Simulation summary

RhBiSb [P21/c] was studied in r2SCAN, where its CIE L* equals 79, its CIELAB a* equals 0.00, its color parameter b* equals -2 and its metric chroma C*ab equals 2. full-Heusler Co2ZrGa [Fm-3m] was studied in r2SCAN, where its CIE L* equals 74, its CIELAB a* equals 1, its color parameter b* equals -5 and its metric chroma C*ab equals 5. Ca2LaNi2 [C2/c] was studied in r2SCAN, where its CIE L* equals 77, its CIELAB a* equals 1, its color parameter b* equals 1 and its metric chroma C*ab equals 2. Within r2SCAN, Ca2Pd6GeB [R-3m] is found to have a CIE L* of 80, a CIELAB a* of -5, a color parameter b* of 5 and a metric chroma C*ab of 7. HfZr2IrCu2Al3 [Amm2] was studied in r2SCAN, where its CIE L* equals 76, its CIELAB a* equals 2, its color parameter b* equals 4 and its metric chroma C*ab equals 4. Within r2SCAN, CuAsTe [Pnma] is found to have a CIE L* of 69, a CIELAB a* of 1, a color parameter b* of 0.00 and a metric chroma C*ab of 1. Sc2IrSn [P4/mmm] was studied in r2SCAN, where its CIE L* equals 77, its CIELAB a* equals 0.00, its color parameter b* equals -1 and its metric chroma C*ab equals 1. Within r2SCAN, PdPt3Sb2 [C2/m] is found to have a CIE L* of 79, a CIELAB a* of 2, a color parameter b* of 5 and a metric chroma C*ab of 5. LaAuZn2In [I-4m2] was studied in r2SCAN, where its CIE L* equals 79, its CIELAB a* equals -7, its color parameter b* equals 15 and its metric chroma C*ab equals 17. ScZrGe4 [Amm2] was studied in r2SCAN, where its CIE L* equals 79, its CIELAB a* equals 2, its color parameter b* equals 2 and its metric chroma C*ab equals 3. Ba2Pd6GaP [R-3m] was studied in r2SCAN, where its CIE L* equals 74, its CIELAB a* equals 1, its color parameter b* equals -3 and its metric chroma C*ab equals 3. Lu2CH2 [P-3m1] was studied in r2SCAN, where its CIE L* equals 66, its CIELAB a* equals -4, its color parameter b* equals 10 and its metric chroma C*ab equals 10. NiCuGa4 [I4/mcm] was studied in r2SCAN, where its CIE L* equals 80, its CIELAB a* equals 3, its color parameter b* equals -4 and its metric chroma C*ab equals 5. Within r2SCAN, LaPt4In [Cmmm] is found to have a CIE L* of 82, a CIELAB a* of -1, a color parameter b* of 5 and a metric chroma C*ab of 5. Zr2ZnAl3 [R-3m] was studied in r2SCAN, where its CIE L* equals 79, its CIELAB a* equals 1, its color parameter b* equals 2 and its metric chroma C*ab equals 2. Within r2SCAN, CaMoB4 [P6/mmm] is found to have a CIE L* of 72, a CIELAB a* of 1, a color parameter b* of 3 and a metric chroma C*ab of 3. Within r2SCAN, Ta2NiZn3 [P63/mmc] is found to have a CIE L* of 77, a CIELAB a* of 2, a color parameter b* of 2 and a metric chroma C*ab of 2. Within r2SCAN, Nb5VSb2 [P-4m2] is found to have a CIE L* of 81, a CIELAB a* of 0.00, a color parameter b* of 2 and a metric chroma C*ab of 2. Au2RhIn [P4/mmm] was studied in r2SCAN, where its CIE L* equals 74, its CIELAB a* equals 3, its color parameter b* equals 3 and its metric chroma C*ab equals 4. LiEuAsS3 [P21/c] was studied in r2SCAN, where its CIE L* equals 53, its CIELAB a* equals 0.00, its color parameter b* equals -7 and its metric chroma C*ab equals 7. Within r2SCAN, ordered YMg0.5Zn1.5Pt2 [P-4m2] is found to have a CIE L* of 82, a CIELAB a* of -4, a color parameter b* of 16 and a metric chroma C*ab of 16. Within r2SCAN, Ti5Nb5Si6 [Amm2] is found to have a CIE L* of 79, a CIELAB a* of -1, a color parameter b* of 4 and a metric chroma C*ab of 4. Within r2SCAN, Ba3Au2Ge2 [Immm] is found to have a CIE L* of 70, a CIELAB a* of -3, a color parameter b* of 3 and a metric chroma C*ab of 4. Within r2SCAN, Ba2Pd4GaSb3 [P-4m2] is found to have a CIE L* of 76, a CIELAB a* of -1, a color parameter b* of 30 and a metric chroma C*ab of 30.